Calculations on the reaction Ge-Se + HCl → Ge-Cl + H-Se of one molecule with one Ge-Se bond in a-GeSe2 (product state for one 2.44 Å Ge–Se bond chosen for a low-energy transition state, attacked Ge bonded to 2 Se, leaving Se bonded to 2 Ge with a bond angle of 94°) with r²SCAN+rVV10 (remark: a learned potential made the glass; the attacked bond doesn't fully break) yield an attacked-Ge Bader charge of 0.88 e, a net Bader charge on the departing Se of -0.18 e, a QTAIM charge of the molecule's Cl atom of -0.61 e and a Bader charge q(H) of the transferred atom of -0.02 e.
With PBEsol on r²SCAN+rVV10 geometries, we obtain for the Mo(110)/w-Al0.67Sc0.33N(0001)/Mo(110) capacitor in short circuit (8 cation planes thick, ordered alloy with zigzag chains of the rarer cation, at +1% biaxial strain, bcc Mo strained to fit the film, abrupt single-domain model) (remark: the same calculation in HSE06 missed its lab check) an n-type Schottky barrier with polarisation pointing away from the interface of 0.71 eV, an n-type SBH (polarization into the interface) of 1.00 eV, a φBp at the interface where P points from the electrode into the film of 1.93 eV and an EF − EV at the interface that the polarisation points towards of 1.64 eV.
With DFT (r2SCAN), we obtain for an O atom (bonded to 2 In and 2 Zn; 2.94 Å from the defect) at interstitial H (charge -1; as a hydroxyl; nearest metals Zn at 2.3 Å, Zn at 2.3 Å, Zn at 2.6 Å, In at 2.6 Å and In at 2.6 Å) in amorphous oxide of In and Zn in the atomic ratio 1:5 (remark: not checked against measurements; a learned potential made the glass; metals trap two of the electrons, and in HSE06 such forms are almost never as stable as charge +1; without the cell's charged background, about 0.2 eV higher per unit of positive charge; with the core hole its sign may differ) an initial-state contribution to the O 1s binding energy shift from the average over O atoms in the defect-free film of 0.19 eV and an initial-state chemical shift of the O 1s XPS binding energy from the same atom's defect-free value of 0.03 eV.
With DFT (r2SCAN), we obtain for a regular Si-O bond near the interface of SiO2 on 4H-SiC(11-20) (0.2 Å into the 4H-SiC from interface 1, total charge 0, reaction: Si-O + H2 → Si-H + H-O) (remark: one path at one site in one model; not checked against measurements) a ΔEIS vs. neutral site + H2(g) of 0.02 eV, an ETS relative to neutral site + H2(g) of 3.26 eV and a final-state energy, EFS, with the bare neutral site and H2 in the gas phase as the energy zero of 1.82 eV.
With r²SCAN on HSE06 geometries, we obtain for a Si–S defect pair (SiHf–SO) in monoclinic hafnium dioxide (charge +1, spin 1/2, on the O site with 4 Hf at a mean 2.20 Å, about C1 symmetry, nucleus: O with 3 Hf at 2.04 to 2.18 Å, 2.74 Å from the atom with the most spin) (remark: this charge is never the stable one; in a test radical the isotropic part was over 25% off the all-electron value) a ¹⁷O isotropic hyperfine coupling constant of -5.56 MHz and an anisotropic part b of the ¹⁷O hyperfine interaction (A∥ = a_iso + 2b) of -2.15 MHz.
With r²SCAN+rVV10, we obtain for aniline adsorbed on α-quartz SiO2(0001) with 9.7 F per nm² (molecularly adsorbed at 0.70 per nm²) a shortest bond length between an N atom of the adsorbate and an Si atom of the surface of 2.09 Å, a d_min(H···F) for N-H···F hydrogen bonds donated by the adsorbate of 2.11 Å, a largest change in carbon-nitrogen bond length on adsorption of 0.053 Å, a largest change in nitrogen-hydrogen bond length on adsorption of 0.012 Å and a largest C-C bond length change, adsorbed minus free molecule of -0.011 Å.
Calculations on a C atom (bonded to 3 H and C; one of 5 alike) of intact adsorbed Ta(OEt)5 on hydroxylated alpha-phase Al2O3 (0001) with 15.3 × 10¹⁴ bridging OH groups per cm² (surface coverage 0.73 nm⁻²) with PBEsol ΔSCF on r²SCAN+rVV10 geometries (remark: its lab check passed, but had no case like this) yield a C 1s binding energy (referenced to the vacuum level of the adsorbate-free surface, calibrated to one measured line) of 289.45 eV.
With DFT-PBEsol, we obtain for Sr- and Nb-codoped o-HfO2 (Pca2₁), Sr at 3.12% and Nb at 6.25% of the cation sublattice (mechanically free, single Hf29Nb2SrO64 SQS, monodomain, long axis as 1, polarization as 3, sign of P taken from the fluorite reference) (remark: not checked against measurements) a piezoelectric charge constant d33 of -2.0 pm/V, a piezoelectric charge constant d31 of -3.3 pm/V, a piezoelectric charge constant d32 of -1.9 pm/V, a piezoelectric charge constant d15 of -2.4 pm/V, a piezoelectric charge constant d24 of 8.8 pm/V and a d33,f of a substrate-clamped film along the c axis of -3.63 pm/V.
With RPBE//rev-vdW-DF2, we obtain for the acetylacetonate complex Ir(acac)(CO)2* splitting into Ir(acac)(CO)* and CO* on Ir(111) precovered to 15.5 Zn per nm² (1.61 nm² cell, acac: acetylacetonate) an apparent activation energy relative to the gas-phase reactant of 1.92 eV.
Calculations on (CH3)2NNH2 adsorbed on Mo(110) precovered with 2.9 (CH3)3CN per nm² (1.75 nm² cell) with RPBE//rev-vdW-DF2 (remark: the same calculation in rev-vdW-DF2 missed its lab check on clean surfaces) yield a ΔE_ads (negative for stable adsorption) of 1.04 eV.
Calculations on w-GaN with Ca at 18.8% of the metal sites and charge-balancing vacancies at 6.25% of the N sites (0 GPa, Ga39Ca9N45 quasirandom supercell, single configuration) with DFT (LDA) (remark: not checked against measurements; the gap is narrow, which makes responses unsure) yield an open-circuit LA velocity along c, vL^D of 6.85 km/s.
Calculations on Fe in an interstitial position (Fe_i) in α-gallium(III) nitride (charge state +1, 3 unpaired electrons, free-carrier scattering neglected, defect concentration 1 × 10²⁰ cm⁻³) with r²SCAN + T-matrix and Boltzmann transport (remark: this method missed its lab check on dopants that give free carriers; the defect's scattering is probably a little low; leaves out scattering by the defect's spin or reorientation) yield an average inverse relaxation time for phonon-defect scattering at 1 THz (force-constant change ΔK only) of 0.12 ns⁻¹, an average inverse relaxation time for phonon-defect scattering at 1.5 THz (force-constant change ΔK only) of 0.68 ns⁻¹, an average inverse relaxation time for phonon-defect scattering at 2 THz (force-constant change ΔK only) of 2.6 ns⁻¹, an average inverse relaxation time for phonon-defect scattering at 3 THz (force-constant change ΔK only) of 25 ns⁻¹, an average inverse relaxation time for phonon-defect scattering at 4 THz (force-constant change ΔK only) of 120 ns⁻¹ and an average inverse relaxation time for phonon-defect scattering at 6 THz (force-constant change ΔK only) of 93 ns⁻¹.
With DD-PBE0 on HSE06 geometries, we obtain for a N–N defect pair (NO–NO) in rutile stannic oxide (charge +2, spin 1, about C1 symmetry, nucleus: N with 1 N at 1.28 Å and 2 Sn at 2.12 to 2.34 Å, part of the defect and with the most spin) an isotropic hyperfine parameter A_iso of ¹⁴N of 16.8 MHz, a ¹⁴N dipolar HFCC A_dip (A∥ = A_iso + 2A_dip) of -12.0 MHz and a site spin magnetisation (Voronoi-cell integration) of 0.882 electrons.
Calculations on HCOOH adsorbed on Ru(0001) precovered with 1.3 hfac per nm² (1.59 nm² cell, hfac: hexafluoroacetylacetonate) with rev-vdW-DF2 (remark: an adsorbed state may be short-lived) yield a q_Bader(ads) of 0.05 e, a work function change upon adsorption, ΔΦ of -0.26 eV and a top harmonic vibrational frequency of the adsorbed species of 3010 cm^-1.
With HISS, we obtain for a normal As–As bond in the vicinity of the In0.5Ga0.5As(001)/Al2O3 interface (In0.5Ga0.5As with As termination) (1.2 Å into the In0.5Ga0.5As from interface 1, the upper As-terminated (001) face of In0.5Ga0.5As against Al2O3, total charge 0, reaction: among the atoms of As-As + NH3, a step that breaks As-Al, O-Al and N-H and forms As-H) (remark: one path at one site in one model; the products have a lower arrangement; not checked against measurements) a final-state energy, EFS, with the bare neutral site and NH3 in the gas phase as the energy zero of -0.03 eV.
Calculations on a vacancy–Mg defect pair (VAs–MgGa) in zinc-blende gallium(III) arsenide in F-43m (charge +2, atom: Ga with 3 As at 2.39 to 2.40 Å, 3.0 Å from the defect) with HSE06 ΔSCF on r²SCAN geometries (remark: such values missed their lab check, which had only other elements; one k-point can split like atoms by about 0.3 eV) yield a Ga 2p BE shift vs. pristine crystal of 1.05 eV.
With hybrid DFT (HSE06), we obtain for interstitial Pd in ceria (CeO2) in Fm-3m (with the pure elements as reservoirs) (remark: a lower state may be missing; a hybrid suits this metal reservoir poorly; not checked against measurements) a formation energy at the VBM for charge state -1 of 6.89 eV.
Calculations on gaseous HfF3(NH3) (name: amminetrifluorohafnium) with binary-encounter-Bethe (BEB) theory on G0W0 levels//ωB97X-D3(BJ) (remark: not checked against measurements) yield a maximum of the total ionization cross section σ_ion(E) for electron collisions of 11.1 Å² and a peak position of the electron-impact ionization cross section of 94 eV.
Calculations on P on O's site in cubic SrTiO3 in Pm-3m with hybrid DFT (HSE06) (remark: this charge state isn't settled) yield a P–O nearest-neighbour bond length for charge +7 of 1.53 Å and an off-center distance of the P dopant, charge state +7 of 1.06 Å.
Calculations on the reaction RhH(CO)4* + O* → RhH(CO)3* + CO2* on Rh(111) precovered with 10.2 O per nm² (1.57 nm² cell) with rev-vdW-DF2 (remark: this method missed its lab check on clean surfaces' barriers; it may split as it lands; the barrier may be too high, as the path starts above the reactants' lowest state) yield an activation barrier from reactants adsorbed at infinite separation of 1.63 eV.
With r²SCAN+rVV10, we obtain for the reaction La-O + HCl → La-Cl + H-O of one molecule with one La-O bond in a-La2O3 (at one 2.82 Å bond picked as typical, with the attacked La bonded to 6 O, and the leaving O to 5 La at angles of 81°, 85°, 93° and 175° to the bond) (remark: this method missed its lab check on reaction energies; a learned potential made the glass; other bonds change too; the search is unsure in glasses with a metal; the molecule falls apart with no barrier; the attacked bond doesn't fully break) a ΔE_rxn (vs. free molecule + empty glass, negative = favourable) of -1.82 eV.
Calculations on gaseous IrMeF2 (name: difluoro(methyl)iridium) with G0W0@ωB97X-D3(BJ)//ωB97X-D3(BJ) (remark: not checked against measurements) yield a negative of the energy of occupied level 13 relative to vacuum, counted from the highest, degenerate levels grouped of 15.2 eV, a negative of the energy of occupied level 14 relative to vacuum, counted from the highest, degenerate levels grouped of 15.4 eV, a negative of the energy of occupied level 15 relative to vacuum, counted from the highest, degenerate levels grouped of 15.9 eV, a negative of the energy of occupied level 16 relative to vacuum, counted from the highest, degenerate levels grouped of 16.2 eV, a negative of the energy of occupied level 17 relative to vacuum, counted from the highest, degenerate levels grouped of 16.8 eV and a negative of the energy of occupied level 18 relative to vacuum, counted from the highest, degenerate levels grouped of 17.3 eV.
With r²SCAN+rVV10, we obtain for a short-circuited V(001)/PbZr0.5Ti0.5O3(001)/V(001) capacitor with a tetragonal P4mm film (17 cation planes thick, ending in (Zr,Ti)O2, ordered alloy, bcc V strained to fit the film, abrupt single-domain model) (remark: not checked against measurements; the electrode is strained by up to 5.3%) a mid-film strain along the film normal, referenced to bulk with identical in-plane lattice constants of 0.0 %.
With LAK with a full core hole on r²SCAN geometries, we obtain for an O atom (neighbours Ga at 1.77 Å (which has 4 O), Zn at 1.93 Å (4 O), Zn at 2.06 Å (4 O)) in amorphous oxide of Ga and Zn in the atomic ratio 1:1 (undefected host, quenched structure no. 2, broadening width 1 eV, energies corrected to reproduce the experimental peak in ZnO) (remark: not checked against measurements; a learned potential made the glass) an O K-edge absorption cross section at the 1st of 4 peaks of 0.79 Mb, a σ_peak (O K-edge, 2nd of 4 peaks) of 0.81 Mb, an O K-edge XANES peak cross-section (peak 3 of 4) of 0.82 Mb and an O K-edge XAS peak cross-section (peak 4 of 4) of 0.47 Mb.
Calculations on a Cu atom occupying a B lattice site in BN in F$\bar{4}$3m (charge 0, spin 1, about C2v symmetry, nucleus: B with 4 N at 1.54 to 1.57 Å, 2.59 Å from the atom with the most spin, mean of 2 alike) with hybrid DFT (HSE06) yield an e²qQ/h for ¹¹B of -0.19 MHz, a site spin magnetisation (Voronoi-cell integration) of 0.000 electrons, a PAW-sphere s spin population of the atom of -0.002 electrons and an integrated p spin density inside the atomic PAW sphere of -0.005 electrons.
Calculations on an O atom (bonded to 3 In and 1 Ga; to 2 In and 1 Ga without the defect; 3.64 Å from the defect) at an O vacancy with one H 3.6 Å away (charge -1; as H on metal; the missing O was bonded to 1 In, 2 Ga and 1 Zn; the metals nearest to the vacant site are Ga at 1.3 Å, In at 1.7 Å, Zn at 2.7 Å, Ga at 3.1 Å and Zn at 3.3 Å) in amorphous In-Ga-Zn oxide (In:Ga:Zn = 2:1:3) with DFT (r2SCAN) (remark: not checked against measurements; a learned potential made the glass; metals trap two of the electrons, and in HSE06 such forms are almost never as stable as charge +1; without the cell's charged background, about 0.2 eV higher per unit of positive charge; with the core hole its sign may differ) yield an initial-state contribution to the O 1s binding energy shift from the average over O atoms in the defect-free film of -0.68 eV and an initial-state chemical shift of the O 1s XPS binding energy from the same atom's defect-free value of -0.06 eV.
Calculations on one additional N atom incorporated in an amorphous Mo2C matrix (mean over cells, migration-limiting transition state of the easiest endless route) with DFT (r2SCAN) (remark: a learned potential made the glass) yield a nitrogen–host closest-approach distance of 1.91 Å and a number of host atoms coordinating N of 3.7.
With DFT (r2SCAN), we obtain for an O atom (bonded to 1 In, 2 Ga and 1 Zn; 2.87 Å from the defect) at an O vacancy with one H 3.9 Å away (charge -1; as H on metal; the missing O was bonded to 2 In and 1 Ga; the metals nearest to the vacant site are In at 1.6 Å, In at 2.0 Å, In at 2.9 Å, In at 3.5 Å and Ga at 3.5 Å) in underdense amorphous InGaZnO4 of density 5.24 g/cm³ (remark: such values missed their lab check; a learned potential made the glass; metals trap two of the electrons, and in HSE06 such forms are almost never as stable as charge +1; the sign means little, as η is near 1) a ¹⁷O quadrupolar coupling constant C_Q of 2.76 MHz and a ηQ of 0.93.
Calculations on the oxygen interstitial (O_i) in the vicinity of the monolayer MoS2/a-Al2O3 interface (d = 5.5 Å from interface 1 into a-Al2O3, first shell: 2 Al / 1 O (charge +1), 3 Al (charge -2)) with HSE06+D3(BJ) (remark: one site in one model) yield a spin-only total magnetic moment of the supercell, charge state 0 of 0.00 μB, a d_min of the O atom (bond to O, q = 0) of 1.425 Å and an IAO charge of the O atom, charge state 0 of -0.42 e.
Calculations on an O atom (bonded to 1 H at 0.97 Å and 2 Hf at 2.10 to 2.29 Å; bonded to the added H; 1.4 Å into the amorphous HfO2 from the interface) at an O vacancy with added 2 H (charge +4; 0.7 Å into the amorphous HfO2 from the interface) in a stack of amorphous HfO2/amorphous In3GaZn2O8 heterostructure with PBEsol ΔSCF on HSE06 geometries (remark: atoms' shifts narrowly missed their lab check; one small model of the interface; includes a wider rearrangement of the stack; the passivant doesn't stay bonded at the defect) yield a ΔBE(O 1s) vs. the interior mean of defect-free amorphous HfO2 of 1.68 eV, an O 1s core-level shift in the initial-state approximation, relative to the average for atoms inside the amorphous HfO2 in the absence of the defect of 1.00 eV and a ΔBE(O 1s), final-state component, w.r.t. avg. BE inside defect-free a-HfO2 of 0.68 eV.
Calculations on the reaction iPr-amd* → CH3CH(CH3)NCCH3* + CH3CH(CH3)N* on Ni/Si-terminated NiSi(010) (axes b < a < c) (iPr-amd: N,N'-diisopropylacetamidinate) with r²SCAN+rVV10//rev-vdW-DF2 (remark: the same calculation in rev-vdW-DF2 missed its lab check) yield a barrier height from the adsorbed reactant to the transition state of 0.81 eV.
Calculations on the wet-etch step in which HF in water breaks the Si-O bond of the SiO2 cluster model Si(OH)3-OSi(OH)3 (6 additional explicit H₂O, etchant at 1 mol L⁻¹, associative reaction path) with LC-ωPBE-D3(BJ)/SMD//B3LYP-D4 (remark: this method missed its lab check; the change with temperature is unreliable) yield a log10 of the per-bond transition state theory rate in s⁻¹ at 80 °C in 1 M etchant of 3.3.